First-principles data

When monoclinic CuGeSiP3 (#8) is calculated with HSE06 hybrid DFT, the formation enthalpy is -0.2 eV/atom.